gaseous GaMe3(thf), name: trimethyl(tetrahydrofuran)gallium by r2SCAN-D4//ωB97X-D3(BJ) (remark: not checked against measurements; the ion is at best metastable) -> anion vertical detachment energy (the anion is in loosely held pieces) 0.95 eV
gaseous IrCp(OH2), name: aqua(cyclopentadienyl)iridium by CCSD(T)//ωB97X-D3(BJ) (remark: not checked against measurements) -> anion vertical detachment energy (the anion is in loosely held pieces) 1.73 eV
gaseous PdCp(NH2), name: amido(cyclopentadienyl)palladium by CCSD(T)//ωB97X-D3(BJ) (remark: not checked against measurements; lacks the spin-orbit correction) -> anion vertical detachment energy (the anion is rearranged) 2.24 eV
gaseous Hf(CF3)(NMe2)3, name: tris(dimethylamido)(trifluoromethyl)hafnium by PBE0-D3(BJ)//ωB97X-D3(BJ) (remark: not checked against measurements; the ion is at best metastable) -> anion vertical detachment energy 1.08 eV
gaseous BCl2(hmds), name: (bis(trimethylsilyl)amino)dichloroborane by ωB97M-V//ωB97X-D3(BJ) (remark: not checked against measurements; the ion is at best metastable) -> anion vertical detachment energy 1.40 eV
gaseous CoCp(CO)(NCMe), name: (acetonitrile)(carbonyl)(cyclopentadienyl)cobalt by r2SCAN-D4//ωB97X-D3(BJ) (remark: not checked against measurements; another form is lower in this method) -> anion vertical detachment energy (the anion is in loosely held pieces) 1.95 eV
gaseous Mo(vtms)(CO)4, name: tetracarbonyl(vinyltrimethylsilane)molybdenum by r2SCAN-D4//ωB97X-D3(BJ) (remark: not checked against measurements) -> anion vertical detachment energy 2.20 eV
gaseous Mg(OH)(dmap), name: (1-dimethylamino-2-propoxo)(hydroxo)magnesium by B2GP-PLYP-D3(BJ)//ωB97X-D3(BJ) (remark: not checked against measurements; the ion is at best metastable) -> anion vertical detachment energy 0.51 eV